Simulation summary

Q: What does r²SCAN+SOC give for the (100) surface of In2AlN2As (Imm2) (7.3 Å film)?
A: The γ_surf is 0.97 J m-2.

Q: What does PBEsol give for the (11-20) surface of MgLaNi2Si2 (P-3m1, no. 164) (4.1 Å slab)?
A: The γ_surf is 1.40 J m-2.

Q: What does LDA give for the (100) surface of Rb2NiCl5 (I4mm, no. 107) (14.1 Å slab) (remark: doubtful: it includes the strain energy of another functional's geometry)?
A: The γ_surf is 0.21 J m-2.

Task: estimate the HSE06 result for the (001) surface of alpha-UB2C (4.1 Å slab) (remark: doubtful: it includes the strain energy of another functional's geometry).
Answer: γ_surf 3.20 J m-2

Q: What does PBEsol give for the (110) surface of CoAu5 (P4/mmm, no. 123) (8.1 Å slab)?
A: The γ_surf is 1.33 J m-2.

Task: estimate the HSE06 result for the (010) surface of YHfNi2Al4 (Amm2, no. 38) (6.1 Å slab) (remark: doubtful: it includes the strain energy of another functional's geometry).
Answer: γ_surf 1.93 J m-2

Task: estimate the HSE06 result for the (10-10) surface of HfPo (P63/mmc, no. 194) (9.6 Å slab) (remark: doubtful: it includes the strain energy of another functional's geometry).
Answer: γ_surf 0.47 J m-2

Q: What does r2SCAN give for the (010) surface of Ag2SiTe3 (Cmc21) (11.4 Å film)?
A: The γ_surf is 0.20 J m-2.